compound & case & theory & remark & d$_{min}$(Ag-Cu) at the Ag solute [Å] & net Bader charge of the Ag solute [e] & V$_{Voronoi}$ of the Ag solute [Å3] \\
\hline
Ag impurity at the coincidence interface of (111)-oriented Cu and (110)-oriented Mo & preferred site, one solute per 1.11 nm², interface cell of 10:8 surface cells, relative rotation 5.3°, strain applied to Mo 0.3% and -1.7% & r2SCAN & an idealized interface, with no sites tried inside the Mo & 2.57 & -0.17 & 12.5 \\